DFT results

BaPdS2 (Cmcm) by PET-OMat-S+D3(BJ) (machine-learned potential) -> bulk modulus B 46 GPa
YTaN2O (Pmc21), (110) surface plane, film 9.0 angstroms in thickness by r2SCAN+rVV10 -> conduction band minimum below the vacuum level 2.56 eV